DFT results

| Formula | System | Functional | Remark | Result |
|---|---|---|---|---|
| amorphous SiO2 with a free OH coverage of 1.4 per nm² | ligand transfer O* + SOBr2 → O-SOBr* + Br*, which hands Br to a top Si atom (originally bonded to 4 O), 1.45 nm^2 surface supercell | HSE06-D3(BJ)//r²SCAN+rVV10 | not checked against measurements; a lower path may exist; one patch of a glass that a learned potential made; the barrier may be largely the molecule's release from another site; the site is in a strained three-membered ring; the surface is metastable, as it has a lower form | activation barrier (from the adsorbed state) 1.90 eV; transition-state energy (relative to the separated reactants) 0.99 eV; reverse barrier 2.21 eV; overall barrier (largest rise from any state to a later one) 1.90 eV |
| H-terminated Si(111) (one H per surface Si atom) | reaction Si-H* + SiH(NMe2)3 → Si-SiH(NMe2)2* + HNMe2 (ligand exchange on a hydrogen-ended surface), slab area 1.15 nm² per cell | HSE06-D3(BJ)//r²SCAN+rVV10 with a ωB97M-V cluster correction | not checked against measurements; a higher saddle may lie on the way; the saddle covers only part of the step | activation barrier (from the adsorbed state) 1.46 eV; transition-state energy (relative to the separated reactants) 0.83 eV; reverse barrier (from the adsorbed products) 0.99 eV; overall barrier (largest rise from any state to a later one, desorption included) 1.46 eV |
| NH2/OH/NH-terminated a-Si2N2O (1.7, 3.4 and 3.4 groups/nm², respectively) | etch step (*NH)2(*O)SiF + HCl(g) → (*NH)2SiClF + *OH (HCl breaking the Si-O back bond), at the Si initially coordinated to one F (1.59 Å), one O (1.64 Å) and two N (1.69, 1.71 Å), cleavage of its 1.64 Å bond, 1.18 nm² surface cell | RPBE//r²SCAN+rVV10 | r2SCAN+rVV10 missed its lab check on barriers; a higher saddle may lie on the way; a proton is already shared or passed in the adsorbed state; its edge-sharing tetrahedra may be unusually reactive; one patch of a glass that a learned potential made; one site of one small amorphous model; the surface is metastable, as it has a lower form | activation barrier (from the adsorbed state) 2.08 eV |
| H-terminated InN(0001) apart from the reaction site | reaction NH3(g) + Cl* → NH2* + HCl(g) (exchange with a surface group; the molecule's H atom bonds to the surface group's Cl atom, and the rest of the molecule stays on the surface) at a surface In atom, 0.75 ML H coverage, H on an adjacent In, 1.30 nm² surface cell | ωB97M-V//r²SCAN+rVV10 | not checked against measurements; a lower path may exist; no saddle was found | activation barrier (from the adsorbed state) 2.65 eV |
| amorphous Hf2Si2O5N2 | reaction Hf-O + H2 → Hf-H + H-O of one molecule with one Hf-O bond, at one 2.33 Å bond picked as typical, with the attacked Hf bonded to 5 O and 2 N, and the leaving O to 1 Si and 2 Hf at angles of 87° and 108° to the bond | PBE0-D3(BJ) on r²SCAN+rVV10 geometries | barely checked against measurements; a learned potential made the glass; probably about 0.2 eV too low, to judge by coupled cluster on molecules; the search is unsure in glasses with a metal; includes the molecule's move from another atom, where it may react more easily; the attacked bond doesn't fully break | activation barrier (from the molecule's lowest state beside the bond) 1.37 eV |
| amorphous HfO2 with 6.7 F per nm² | etch step *HfF5 + HF(g) → *HfF5-F + H (on 1 O) (HF splitting its H-F bond), at a site where one Hf atom starts bonded to F at 1.89, F at 2.06, F at 2.09, F at 2.15, F at 2.16, O at 1.96 Å, 1.19 nm² cell | r²SCAN+rVV10 | not checked against measurements; one patch of a glass that a learned potential made; one site of one small amorphous model; the surface is metastable, as it has a lower form | activation barrier (from the adsorbed state) 0.23 eV; transition-state energy (relative to the separated reactants) -0.33 eV; reverse barrier 0.25 eV |
| H/Ge(100)-(2×1) with H-Ge-Ge-H dimers | etch step F2(g) → F (on a further Ge and a further Ge) + F (on the site's neighbour Ge), with the surface's Ge-Ge parted (the first reaction of F2 near the Ge-Ge back bond of (*Ge)2(*GeH)GeF), supercell cross-section 1.28 nm² | r²SCAN+rVV10 | this method missed its lab check on barriers; another bond may react more easily; no saddle was found | activation barrier (from the start of the path) 0.00 eV |
| hydroxylated α-Al2O3(0001), with 15.3 bridging OH per nm² | reaction O-H* + VO(OiPr)3 → O-VO(OiPr)2* + iPrOH (first ligand exchange), 1.37 nm² cell | RPBE//r²SCAN+rVV10 | r2SCAN+rVV10 missed its lab check on barriers | activation barrier (from the adsorbed state) 1.32 eV; transition-state energy (relative to the separated reactants) 1.94 eV; reverse barrier (from the adsorbed products) 0.57 eV; overall barrier (largest rise from any state to a later one, desorption included) 1.94 eV |
| GaN(10-10), with one NH2 on each top Ga and one H on each top N | etch step *Ga + *NH2 + HF(g) → *Ga-F + NH3(g) (HF turning NH2 into NH3; once the site has reacted with 1 HF), 0.99 nm² cell | RPBE//r²SCAN+rVV10 | not checked against measurements; a barrierless path may exist; a higher saddle may lie on the way; a lower path may exist; the saddle covers only a later part of the step; the saddle may be that of another motion | activation barrier (from the adsorbed state) 1.11 eV; transition-state energy (relative to the separated reactants) 0.77 eV; overall barrier (largest rise from any state to a later one, desorption included) 1.11 eV |
| otherwise clean InP(111)A-(2×2) | reaction AsH2C(CH3)3(g) + Cl* → AsHC(CH3)3* + HCl(g) (exchange with a surface group; the molecule's H atom bonds to the surface group's Cl atom, and the rest of the molecule stays on the surface) at a surface In atom, H* on an P next to the site, 1.80 nm² cell | rev-vdW-DF2//r²SCAN+rVV10 | not checked against measurements | activation barrier (from the adsorbed state) 1.19 eV; transition-state energy (relative to the separated reactants) 0.41 eV; reverse barrier (from the adsorbed products) 0.01 eV; overall barrier (largest rise from any state to a later one, desorption included) 1.42 eV |
| β-Si3N4(0001) surface with 6.0 NH2 groups and 6.0 NH groups per nm² | etch step (*N)2(*NH)SiF + HF(g) → (*N)2SiF2···*NH2 (HF adding across the Si-N back bond (to *NH); biaxially strained by -2%), supercell cross-section 1.44 nm² | RPBE//r²SCAN+rVV10 | r2SCAN+rVV10 missed its lab check on barriers; a lower path may exist | activation barrier (from the adsorbed state) 1.71 eV |
| otherwise clean GaAs(001)-β2(2×4) | reaction AsH2C(CH3)3(g) + CH3* → AsHC(CH3)3* + CH4(g) (exchange with a surface group; the molecule's H atom bonds to the surface group's C atom, and the rest of the molecule stays on the surface) at a surface Ga atom at the trench's edge, a neighbouring As bears H, 2.55 nm² cell | HSE06-D3(BJ)//r²SCAN+rVV10 | not checked against measurements | activation barrier (from the adsorbed state) 1.60 eV; transition-state energy (relative to the separated reactants) 0.26 eV; reverse barrier (from the adsorbed products) 1.11 eV |
| SiOₓ (amorphous, x = 1.75, cell formula Si40O70) | reaction Si-O + HBr → Si-Br + H-O of one molecule with one Si-O bond, at the bond with the most stable TS found | r²SCAN on r²SCAN+rVV10 geometries | barely checked against measurements; the glass is a bond-switching model; probably about 0.2 eV too low, to judge by coupled cluster on molecules | activation barrier (from the molecule's lowest state beside the bond) 0.47 eV |
| bare monoclinic WO3(001) | etch step NF3(g) → F (on 1 W) + NF2 (on 1 O) (NF3 breaking its N-F bond), 1.08 nm² cell | ωB97M-V//r²SCAN+rVV10 | not checked against measurements | activation barrier (from the adsorbed state) 1.35 eV; transition-state energy (relative to the separated reactants) 0.88 eV; reverse barrier 1.43 eV; overall barrier (largest rise from any state to a later one) 1.35 eV |
| fluorinated bixbyite In2O3(111) with 3.4 F/nm² | ligand transfer F* + SiBr4 → Br* + SiFBr3, which hands Br to a top In atom (originally bonded to 3 O and 3 F), 1.78 nm^2 surface supercell | ωB97M-V//r²SCAN+rVV10 | r2SCAN+rVV10 missed its lab check on barriers; a higher saddle may lie on the way; a lower path may exist; the barrier may be largely the molecule's release from another site; the reagent may bind far more strongly at the surface's O | activation barrier (from the adsorbed state) 1.11 eV; overall barrier (largest rise from any state to a later one, desorption included) 1.11 eV |
| clean wurtzite ZnO(10-10) surface | reaction SiCl3* → SiCl2* + Cl* (further dissociation; following Si2Cl6 → SiCl3* + SiCl3*; the grafted Si is bonded to one O of the surface; SiCl3 = trichlorosilyl), periodic surface cell, 1.34 nm² | ωB97M-V//r²SCAN+rVV10 | not checked against measurements | activation barrier 0.45 eV; reverse barrier 1.16 eV |
| clean Ge(001)-2×1 | reaction SiH3Cl(g) → SiH2Cl* + H* (dissociative adsorption; SiH2Cl goes to the Sn atom and H to the Ge atom) at neighbouring atoms of two dimers in one row (bare Ge and bare Sn), 2.56 nm² cell | r²SCAN+rVV10 | this method missed its lab check on barriers | activation barrier (from the adsorbed state) 0.63 eV; transition-state energy (relative to the separated reactants) 0.24 eV; reverse barrier 1.20 eV; overall barrier (largest rise from any state to a later one) 0.63 eV |
| clean In0.5Ga0.5As(110) surface | etch step (*As)2(*AsBr)InBr → the surface without it + InBr(g) (InBr leaving; once the site has reacted with 1 Br2), 1.46 nm^2 surface supercell | RPBE//r²SCAN+rVV10 | not checked against measurements; it's only for a move to another site; the alloy is an ordered stand-in; the saddle may be that of another motion | activation barrier 1.75 eV; reverse barrier (from the adsorbed products) 0.91 eV; overall barrier (largest rise from any state to a later one, desorption included) 1.75 eV |
| InF3(01-12) | ligand transfer F* + AlCl(CH3)2 → CH3* + AlFCl(CH3), which hands CH3 to a top In atom (originally bonded to 6 F; already with 1 CH3 in place of as many F), 1.17 nm² cell | r²SCAN+rVV10 | this method missed its lab check on barriers; a higher saddle may lie on the way; a lower path may exist; the barrier may be largely the molecule's release from another site | activation barrier (from the adsorbed state) 2.23 eV; transition-state energy (relative to the separated reactants) -0.22 eV |
| a-ZrSiO4 | reaction Zr-O + NH3 → Zr-NH2 + H-O of one molecule with one Zr-O bond, at the bond with the most stable TS found | rev-vdW-DF2 on r²SCAN+rVV10 geometries | barely checked against measurements; a learned potential made the glass; probably about 0.2 eV too low, to judge by coupled cluster on molecules; the search is unsure in glasses with a metal; the attacked bond doesn't fully break | activation barrier (from the molecule's lowest state beside the bond) 0.82 eV |
| AlSb(110) clean surface | reaction Si2H6(g) → SiH3* + SiH3* (dissociative adsorption; SiH3 goes to the Sb atom and SiH3 to the Al atom) at two bonded surface atoms (bare Al and bare Sb), periodic surface cell, 1.61 nm² | RPBE//r²SCAN+rVV10 | r2SCAN+rVV10 missed its lab check on barriers | activation barrier (from the adsorbed state) 1.21 eV; transition-state energy (relative to the separated reactants) 1.34 eV; reverse barrier 1.45 eV; overall barrier (largest rise from any state to a later one) 1.34 eV |
| hydroxylated rutile-SnO2(110) carrying 4.7 terminal OH nm⁻² and 4.7 bridging OH nm⁻² | reaction OH* + N2H4 → NHNH2* + H2O (surface group's replacement), periodic surface cell, 1.29 nm² | rev-vdW-DF2//r²SCAN+rVV10 | not checked against measurements; a spin crossing wasn't calculated; charge probably enters the slab's conduction band, so it's sensitive to the k-mesh and method; sensitive to the slab's thickness | activation barrier (from the adsorbed state) 0.72 eV; transition-state energy (relative to the separated reactants) 0.04 eV; reverse barrier (from the adsorbed products) 0.34 eV |
| amorphous HfOF2 | ligand transfer F* + Al(CH3)3 → CH3* + AlF(CH3)2, which hands CH3 to a top Hf atom (originally bonded to 6 F), 1.39 nm^2 surface supercell | rev-vdW-DF2//r²SCAN+rVV10 | r2SCAN+rVV10 missed its lab check on barriers; a higher saddle may lie on the way; one site of one small amorphous model; the barrier may be largely the molecule's release from another site | activation barrier (from the adsorbed state) 0.50 eV; transition-state energy (relative to the separated reactants) -0.63 eV; reverse barrier (from the adsorbed products) 0.85 eV |
| a-La2Si2O7 | reaction Si-O + HCl → Si-Cl + H-O of one molecule with one Si-O bond, attack at Si with 4 O nearest neighbors, breaking a typical 1.69 Å bond to O, which has 2 Si and 1 La neighbors and bond angles of 90° and 135° with that bond | PBE0-D3(BJ) on r²SCAN+rVV10 geometries | barely checked against measurements; a learned potential made the glass; other bonds change too; probably about 0.2 eV too low, to judge by coupled cluster on molecules; the search is unsure in glasses with a metal; the highest of 3 saddles; includes the molecule's move from another atom, where it may react more easily; leaves out any barrier to the bond's final parting | activation barrier (from the molecule's lowest state beside the bond) 0.12 eV |
| 4H-SiC(0001) with 1 ML OH (one per top Si) | reaction O-H* + InMe3 → O-InMe2* + CH4 (first ligand exchange), slab area 0.98 nm² per cell | HSE06-D3(BJ)//r²SCAN+rVV10 | r2SCAN+rVV10 missed its lab check on barriers; on the hexagonally stacked one of this polytype's two terraces | activation barrier (from the adsorbed state) 0.63 eV; transition-state energy (relative to the separated reactants) -0.08 eV; reverse barrier (from the adsorbed products) 1.78 eV; overall barrier (largest rise from any state to a later one, desorption included) 0.63 eV |
| unpassivated Re(0001) surface | reaction WCl5 → WCl4* + Cl* (dissociative adsorption), periodic surface cell, 1.05 nm² | r²SCAN+rVV10 | this method missed its lab check on barriers; a barrierless path may exist; a lower path may exist | activation barrier (from the adsorbed state) 0.03 eV; transition-state energy (relative to the separated reactants) -5.00 eV; reverse barrier 0.13 eV |
| clean β-Mo2N(001) | etch step *Mo + *NH2 + HF(g) → *Mo-F + NH3(g) (HF turning NH2 into NH3; once the site has reacted with 2 HF), 1.44 nm^2 surface supercell | RPBE//r²SCAN+rVV10 | not checked against measurements; a barrierless path may exist; a higher saddle may lie on the way; its electronic state is in doubt; r2SCAN+rVV10's magnetism here may be an artefact; the surface is metastable, as it has a lower form | activation barrier (from the adsorbed state) 0.37 eV; transition-state energy (relative to the separated reactants) 0.04 eV; reverse barrier (from the adsorbed products) 1.06 eV |
| hydroxylated monoclinic ZrO2(-111) surface bearing 2.3 terminal OH, 2.3 bridging OH and 2.3 H2O per nm² | reaction O-H* + SiMe3(NMe2) → O-SiMe3* + HNMe2 (first ligand exchange), slab area 1.33 nm² per cell | RPBE//r²SCAN+rVV10 | r2SCAN+rVV10 missed its lab check on barriers | activation barrier (largest rise from a minimum to a saddle) 0.78 eV; transition-state energy (relative to the separated reactants) 1.27 eV; reverse barrier (largest rise from a minimum to a saddle) 0.96 eV |
| clean (001) surface of InAs in the β2(2×4) structure | reaction SiH4(g) → SiH3* + H* (dissociative adsorption) at the two atoms of one dimer (bare As and bare As), at a top dimer, A_cell = 2.96 nm² | RPBE//r²SCAN+rVV10 | r2SCAN+rVV10 missed its lab check on barriers | activation barrier (from the adsorbed state) 1.57 eV; transition-state energy (relative to the separated reactants) 1.70 eV; reverse barrier 1.24 eV; overall barrier (largest rise from any state to a later one) 1.70 eV |
| amorphous HfF4 | ligand transfer F* + HBr → Br* + HF, which hands Br to a top Hf atom (originally bonded to 6 F), 1.39 nm^2 surface supercell | rev-vdW-DF2//r²SCAN+rVV10 | r2SCAN+rVV10 missed its lab check on barriers; one site of one small amorphous model | activation barrier (from the adsorbed state) 0.38 eV; transition-state energy (relative to the separated reactants) 0.01 eV; reverse barrier (from the adsorbed products) 0.17 eV; overall barrier (largest rise from any state to a later one, desorption included) 0.60 eV |
| diamond(100)-(2×1), with one H on each dimer atom | etch step (*C)2(*CH)CH + NF2(g) → (*C)2(*CH)C• + NHF2(g) (NF2• taking H), 1.01 nm² cell | RPBE//r²SCAN+rVV10 | r2SCAN+rVV10 missed its lab check on barriers; semilocal DFT tends to lower or remove radicals' barriers | activation barrier (from the adsorbed state) 1.10 eV; transition-state energy (relative to the separated reactants) 1.17 eV; overall barrier (largest rise from any state to a later one, desorption included) 1.26 eV |
| clean CuO(111) surface | ligand transfer O* + Hacac → O-H* + acac*, which hands acac to a top Cu atom (originally bonded to 3 O), 1.39 nm^2 surface supercell | r²SCAN+rVV10 | not checked against measurements; no saddle was found; r2SCAN+rVV10 distorts this crystal's cell; the barrier from the intact adsorbed state is unknown | activation barrier (from the start of the path) 0.00 eV |